DFT results

Crystal; Space group; System; Method; Remark; Result
a Ge dangling bond (backed by three Ge) with added F near the interface of SiO2 on Ge(001); -; 1.0 Å into the Ge from interface 2; HSE06; "one site in one model; shallow levels aren't counted; a lower structure may be missing"; stable charge q for E_V ≤ E_F ≤ E_C of Ge 0.00 e
interstitial H in amorphous In-Sn oxide (In:Sn = 1:1); -; mean over sites; HISS; "a learned potential made the glass; not checked against measurements"; lowest single-hop barrier for proton transfer to another O, charge +1 0.86 eV
a-In–Ga–Zn–O with cation ratio In:Ga:Zn = 10:1:1; -; no defects; HSE06 on r2SCAN geometries; "such values missed their lab check; a learned potential made the glass"; "¹⁷O ⟨abs(C_Q)⟩ (mean over 7 quenched cells) 3.27 MHz; mean absolute C_Q(¹⁷O), min. of 7 quenched samples 3.09 MHz; mean absolute ¹⁷O quadrupolar coupling constant C_Q (maximum of 7 quenched samples) 3.50 MHz; 1σ spread of the average magnitude of the ¹⁷O nuclear quadrupole coupling constant (C_Q) over 7 quenched structures 0.13 MHz; mean size of the quadrupole coupling C_Q of ⁶⁷Zn, mean over 7 quenched samples 22.1 MHz; mean size of the quadrupole coupling C_Q of ⁶⁷Zn, lowest of 7 quenched samples 16.3 MHz"
monolayer GaSe on a polar monolayer of α-In2Se3-type Al2Se3; -; 1×1 on 1×1 cells, the polar layer strained to fit, the polar layer's dipole towards GaSe, which lies on its fourfold side; rev-vdW-DF2; not checked against measurements; electric potential of the vacuum above relative to the vacuum below 1.647 V
attack of H2O2 on the oxidized molybdenum nitride surface model MoO2(OH)-NHMoO2OH in water that cleaves Mo–N and leaves O–O intact; -; with 3 extra explicit water molecules and 1 M etchant, route where the new group first attaches to the metal; ωB97M-V/SMD//B3LYP-D4; "this method missed its lab check; includes the metal's uptake of water; the metal may hold too few waters; forms with a further bridge, which can be much lower, were left out"; "electronic energy ΔE of the prereaction complex referenced to the free reactants -100.0 kJ/mol; electronic energy of the first saddle point (Mo–O bond formation) measured from the separated reactants -86.2 kJ/mol; first-intermediate electronic energy (after the metal binds a new group other than water, before bond cleavage) referenced to the reactants at infinite separation -93.6 kJ/mol; second-step (H transfer) transition-state electronic energy relative to the reactants at infinite separation -63.3 kJ/mol; electronic energy of IM2 (uncleaved, with a new non-water group attached to the metal) relative to the sum of the isolated reactant energies -89.7 kJ/mol; electronic energy ΔE of the third TS (rupture of the Mo–N bond) measured from the isolated reactants -64.1 kJ/mol"
CH3CH2I(ads) → CH3CHI(ads) + H(ads) on acetylacetonate-covered Rh(111) (1.9 ligands/nm²); -; 1.57 nm² cell, acac: acetylacetonate; harmonic transition-state theory on rev-vdW-DF2; this method missed its lab check on clean surfaces' barriers; "log10 k_f(200 °C) in s⁻¹ 5.5; log10 k_f(300 °C) in s⁻¹ 6.7; log10 k_f(400 °C) in s⁻¹ 7.5; lg(k_rev/s⁻¹) at 300 °C, site-normalised, unit coverages 6.9"
monoclinic zirconia; P21/c; Ge_Zr–Ga_Zr pair, charge 0, spin 1/2, about C1 symmetry, nucleus: Ga with 4 O at 1.89 to 1.94 Å, part of the defect, 2.46 Å from the atom with the most spin; r2SCAN on HSE06 geometries; "a lower, rearranged state exists; the isotropic part lacks core polarization; in a test radical the isotropic part was over 25% off the all-electron value"; "A_iso(⁶⁹Ga) -64.3 MHz; axial hyperfine coupling constant b of ⁶⁹Ga (with A∥ = a + 2b) -1.50 MHz"
the reaction HCOOH* → CHOH* + O* on Ir(111) precovered with 1.9 (MeCp) per nm²; -; 1.61 nm² cell; RPBE//rev-vdW-DF2; not checked against measurements; Δ_rE for separately adsorbed species 0.37 eV
Si(100)-(2×1), with one NH2 and one H on each dimer, and every NH2 on the same side of the row; -; "surface Si atom (bonded to N and 2 Si, and to C of the adsorbate; 1.5 Å below the adsorbate-free surface's top heavy atom) beside reacted C2H4 (inserted into a surface Si-Si bond), coverage 0.85 per nm²"; r2SCAN ΔSCF on r2SCAN+rVV10 geometries; other products may be lower; "Si 2p3/2 binding energy (referenced to the vacuum level of the adsorbate-free surface, calibrated to one measured line) 104.10 eV; ΔBE(Si 2p3/2) vs. the substrate peak 0.85 eV; initial-state component of the Si 2p3/2 binding energy shift with respect to the substrate line 0.29 eV; final-state contribution to the Si 2p3/2 core-level shift relative to the substrate peak 0.56 eV"
amorphous-phase La2Si2O7; -; reaction Si-O + NH3 → Si-NH2 + H-O of one molecule with one Si-O bond, bare glass, at a typical 1.61 Å Si–O bond, attacked Si bonded to 4 O, leaving O to 1 Si and 2 La at 95° and 139° to the bond; r2SCAN+rVV10; a learned potential made the glass; "net atomic charge on the attacked Si (Bader) 3.21 e; net Bader charge on the departing O -1.54 e"
amorphous In-Ga-O with In:Ga = 3:1; -; "In atom (with a share of the trapped electrons; neighbours O at 2.13, 2.20, 2.21, 2.25 and 2.33 Å; nearest metal In at 3.02 Å; 2.36 Å from the defect) at an O vacancy holding one H (charge -1; as H on metal; the missing O was bonded to 4 In; nearest metals In at 1.7 Å, In at 2.3 Å, In at 2.4 Å, In at 2.7 Å and In at 3.2 Å)"; LAK on r2SCAN geometries; "such values missed their lab check, which had only other elements; a learned potential made the glass; it may ionize in a larger cell; metals trap two of the electrons, and in HSE06 such forms are almost never as stable as charge +1"; "C_Q(¹¹⁵In) 128 MHz; quadrupole asymmetry parameter η 0.66"
one Ar guest atom on free-standing monolayer 1H-WSe2 with a top-and-bottom pair of V_Se (closest possible); -; -; HSE06-D3(BJ) on r2SCAN+rVV10 geometries; r2SCAN+rVV10 missed its lab check on the few such cases measured; E_ads (physisorption, negative = bound) -0.194 eV
amorphous In-Ga-Zn oxide (In:Ga:Zn = 1:3:6); -; "Zn atom (neighbours O at 1.95, 1.96 and 2.20 Å; H at 1.56 Å; nearest metal Zn at 2.73 Å; 1.56 Å from the defect) at an O vacancy holding one H (charge 0; as H on metal; the missing O was bonded to 1 Ga and 3 Zn; nearest metals Zn at 1.5 Å, Zn at 1.9 Å, Zn at 2.3 Å, Ga at 2.5 Å and In at 3.6 Å)"; LAK on r2SCAN geometries; "a learned potential made the glass; it may ionize in a larger cell; this form is never the stable one in HSE06"; "s-projected atomic spin population (PAW sphere) 0.016 electrons; p spin population ρ_p inside the atom's PAW sphere 0.012 electrons; d contribution to the atomic spin moment inside the PAW sphere 0.001 electrons"
a single Ga adatom on monolayer h-BN; -; -; transition-state theory on PBEsol with r2SCAN+rVV10's prefactor; "the same calculation in r2SCAN+rVV10 missed its lab check on barriers; only a scale, as the barrier is under 3 kT"; "surface-diffusion hop rate per path, lowest-barrier direction, 25 °C 2.5e+11 s⁻¹; surface-diffusion hop rate per path, lowest-barrier direction, 100 °C 3.1e+11 s⁻¹; surface-diffusion hop rate per path, lowest-barrier direction, 250 °C 4e+11 s⁻¹; surface-diffusion hop rate per path, lowest-barrier direction, 400 °C 4.6e+11 s⁻¹"
gas-phase Sc(C2H5)Cl2···Zn(C2H5)2 adduct formed prior to ligand exchange to Sc(C2H5)2Cl and Zn(C2H5)Cl; -; S = 0; ωB97X-D3(BJ); -; "order of the additional scandium-hydrogen bond between the two reacting species from Mayer analysis 0.12; additional inter-reactant C–Zn bond distance 2.21 Å; order of the additional carbon-zinc bond between the two reacting species from Mayer analysis 0.46; overall charge on the first reactant's atoms by Hirshfeld (stockholder) partitioning -0.15 e"
reaction SiHCl3* → SiCl3* + H* on Si-terminated MnP-type RhSi(011) (axes b < a < c) precovered with 3.8 CH2CHCH2 per nm²; -; slab area 1.58 × 10⁻¹⁴ cm² per cell; harmonic transition-state theory on r2SCAN+rVV10//rev-vdW-DF2; "the same calculation in rev-vdW-DF2 missed its lab check on clean surfaces' barriers; the layer has a lower arrangement that the search missed; the layer rearranges into a higher form than its reference, and a lower one may exist; may be too fast, as any rise to the separated fragments isn't counted; further bonds break past the saddle"; "log10 k_f(200 °C) in s⁻¹ 6.5; log10 k_f(300 °C) in s⁻¹ 7.4; log10 k_f(400 °C) in s⁻¹ 8.0"
hexagonal gallium nitride; -; Mn_Ga–B_Ga pair, charge +1, C1 symmetry, local vibrational mode: the 4th highest of 10, mostly of atoms other than the defect's B, in a phonon gap; r²SCAN; -; "normalised kinetic energy distribution (KED) weight of the N atom contributing more to the mode out of 2 nearby 0.29; mode kinetic energy fraction on N at 1.67 Å from the defect's B 0.22; fraction of the mode's kinetic energy on an N atom 1.65 Å from the defect's B (larger fraction of 2 such atoms) 0.07; mode kinetic energy fraction on the smaller contributor of 2 nearby N atoms 0.04; mode kinetic energy fraction on N at 1.65 Å from the defect B atom (lower value of 2 such neighbors) 0.04; fraction of the mode's kinetic energy localized on the defect's B atom 0.02"
Re-doped ZnO (P63mc, 2.78% of Zn sites substituted, 1.2×10²¹ cm⁻³); -; periodic charge-neutral dopants, lattice of the undoped crystal from r2SCAN, site point group 1, no spin-orbit coupling; LAK on r2SCAN geometries; "not checked against measurements; another form is close in energy, and other methods may prefer it"; "calculated mean energy of the 2nd-lowest majority-channel Re d in-gap level relative to the valence band top 1.06 eV; calculated bottom of the second-lowest majority-spin Re d level in the gap (above the valence band edge) 0.80 eV; calculated top of the second-lowest majority-spin Re d level in the gap (above the valence band edge) 1.19 eV; occupancy of the next-to-lowest majority-spin Re d level within the gap 100 %; share on Re of the second-lowest majority-spin Re d level in the gap 54 %"
the reaction SiH3N(CH3)2* → N(CH3)2* + SiH3* on Si-terminated C54-TiSi2(111) precovered with 3.7 N(CH3)2 per nm²; -; 1.36 nm² cell; r2SCAN+rVV10//rev-vdW-DF2; "the same calculation in rev-vdW-DF2 missed its lab check on clean surfaces' barriers; an adsorbed state may be short-lived; it may split as it lands; the layer rearranges into a higher form than its reference, and a lower one may exist; the barrier may be far too high, as the top wasn't joined to the reactant; no saddle, as the path falls straight to the products"; forward barrier on the proposed reaction coordinate, measured from the adsorbed reactant 1.16 eV
[Cd(C2H4NO2)(OH)(H2O)4] in water; -; "octahedral, singlet, ligand bound by 1 amine N; ligand, in any protonation state: glycinate"; ωB97M-V/SMD//B3LYP-D4 with no outer waters; -; "Cd-N(amine) bond order (Wiberg) 0.18; Wiberg index W_Cd–OH 0.26; Wiberg bond index between cadmium and the aqua ligand 0.07"
gas-phase Al(N(CH3)2)3···H reactant complex of the abstraction giving Al(CH3NCH2)(N(CH3)2)2 + H2; -; spin multiplicity 2; PW6B95-D3(BJ)//ωB97X-D3(BJ); not checked against measurements; relative enthalpy ΔH at 298 K (isolated reactants taken as zero) -114.1 kJ/mol
H3PO4-mediated Sn–O bond scission in the SnO2 model cluster SnF3-OSn(OH)3 in water; -; with 3 more explicit water molecules and 1 mol dm⁻³ etchant, entering group attaches to the metal first, not the most favourable route found; r2SCAN-D4/SMD//B3LYP-D4; "this method missed its lab check; rough, as a constrained structure stands in for a saddle; the metal has fewer neighbors than in many solids, so may react far more easily than its film; the metal may hold too few waters; ωB97M-V's barriers on metals are below measured ones; forms with a further bridge, which can be much lower, were left out"; Gibbs free energy of activation ΔG‡ at 25 °C for the greatest climb from the reactants or any previously reached minimum 70.5 kJ/mol
W2C; P-31m; Ga on C's site, the lowest of the inequivalent sites; PBEsol on r2SCAN geometries; not checked against measurements; dissolution energy of Ga with bulk Ga and diamond as reference states 4.89 eV
α-cristobalite SiO2(101) surface with 2.4 OSi(CH3)3 and 2.4 OH groups per nm²; -; "surface C atom (bonded to 3 H, and to Si of the adsorbate; 2.0 Å below the adsorbate-free surface's top heavy atom) beside reacted SiF2 (turned into CH3F2Si (with CH3 from the slab, on Si)), coverage = 0.61/nm2"; PBEsol ΔSCF on r2SCAN+rVV10 geometries; "its lab check passed, but had no case like this; one of several forms of this termination; other products may be lower"; C 1s binding energy (referenced to the vacuum level of the adsorbate-free surface, calibrated to one measured line) 288.96 eV
the aqueous cleavage of the Ge-O bond of Ge(OH)3-OGe(OH)3 (a cluster model of GeO2) by H3PO4; -; 6 further explicit waters, etchant at 1 mol/L, associative path; r2SCAN-D4/SMD//B3LYP-D4; "this method missed its lab check; B3LYP-D4 and ωB97M-V disagree, so the saddle may be misplaced"; "Gibbs free energy of activation ΔG‡ at 25 °C for the greatest climb from the reactants or any previously reached minimum 32.9 kJ/mol; decadic logarithm of the Eyring–Polanyi rate per bond in s⁻¹ at 25 °C with etchant at 1 mol dm⁻³ 7.0"
rupture of the Ga-N linkage in the GaF2(H2O)-NHGa(OH)2(H2O) cluster (a model of GaN) by H2O2 with its O-O bond intact, in water; -; with 3 extra explicit water molecules and 1 M etchant, route where the new group first attaches to the metal; PBE0-D3(BJ)/SMD//B3LYP-D4; "this method missed its lab check; the metal has fewer neighbors than in many solids, so may react far more easily than its film; the metal may hold too few waters; ωB97M-V's barriers on metals are below measured ones; forms with a further bridge, which can be much lower, were left out"; "Gibbs free energy of activation ΔG‡ at 25 °C for the greatest climb from the reactants or any previously reached minimum 75.0 kJ/mol; decadic logarithm of the Eyring–Polanyi rate per bond in s⁻¹ at 25 °C with etchant at 1 mol dm⁻³ -0.3"
t-Hf0.75Zr0.25O2:Sc (P42/nmc) with 6.25% Sc on the cation sublattice and 1.56% charge-compensating V_O on the O sublattice; -; zero pressure, one Hf23Zr7Sc2O63 SQS; r2SCAN+rVV10; -; "average bond length of Sc 2.147 Å; average bond length of Hf 2.140 Å"
niobium carbide; Fm-3m; under uniaxial tension along [100], all other stress components relaxed; r²SCAN; -; "transverse strain perpendicular to the loading direction and to [010] at 1% tensile strain -0.2 %; transverse strain perpendicular to the loading direction and to [010] at 2.5% tensile strain -0.4 %; transverse strain perpendicular to the loading direction and to [010] at 5% tensile strain -0.7 %"
Ge on Ga's site with added H near the interface of Al2O3 on cation-terminated In0.5Ga0.5As(001); -; 3.6 Å into the In0.5Ga0.5As from interface 1, the upper cation-terminated (001) face of In0.5Ga0.5As against Al2O3; HISS; "one site in one model; the passivant doesn't stay bonded at the defect; includes a wider rearrangement of the stack; not checked against measurements"; "binding energy relative to an isolated H atom (positive if bound) with the Fermi level at the valence band maximum of In0.5Ga0.5As 1.99 eV; binding energy with respect to free atomic hydrogen for a mid-gap Fermi level in In0.5Ga0.5As (positive means favourable) 1.57 eV"
the reaction CO* → C* + O* on Al-terminated D023-ZrAl3(110); -; -; r2SCAN+rVV10//rev-vdW-DF2; "the same calculation in rev-vdW-DF2 missed its lab check; no saddle was found on the path"; "forward barrier on the proposed reaction coordinate, measured from the adsorbed reactant 0.34 eV; apparent barrier along the proposed path, referenced to the gas-phase reactant -0.72 eV"
solid Al2(C11H23NO3)2(Me)2 (C11H23NO3 has SMILES COCCN(CC(C)(C)[O-])CC(C)(C)[O-]); -; molecular solid, P-1, 1 f.u. per primitive cell; rev-vdW-DF2; "this method missed its lab check on differences between like compounds; melting and decomposition are ignored; this method overstates metal-organics' vapor pressures, on average over tenfold; this functional's sublimation energies depend on the pseudopotentials"; "log10 of the vapor pressure in Pa at 25 °C -11.9; log10 of the vapor pressure in Pa at 200 °C 0.1; log10 of the vapor pressure in Pa at 250 °C 2.0; log10 of the vapor pressure in Pa at 300 °C 3.6; temperature at which the vapour pressure of the solid reaches 1 Torr 526 K"
first transition state in the aqueous cleavage of the Si-O bond of Si(OH)3-OH by water (helped by H2PO4⁻); -; "3 further explicit waters, etchant at 1 mol/L, associative path; at this point: Si-O forms and H transfer"; ωB97M-V/SMD//B3LYP-D4; -; "WBI(Si–O_leaving) 0.71; partial charge on the central Si from IAO population analysis 1.87 e; charge of the departing O atom in the intrinsic atomic orbital basis -0.92 e; bond order (Wiberg) of the nascent Si–O bond 0.46"